Simulation summary

1. Si2CSn (Fmm2), +2.4% biaxial strain in the (001) plane: optB88-vdW volume per atom 20.2 Å³ per atom